alpha-MnMoO<sub>4</sub> by r2SCAN+U -> density 4.14 g/cc, E<sub>hull</sub> (compound itself excluded from the hull) 18 meV/atom [measured: density = 4.02 g/cm³ (α)]
Al<sub>2</sub>MgS<sub>4</sub> (I-4) by r2SCAN+rVV10 -> shear modulus G 24 GPa, E 62 GPa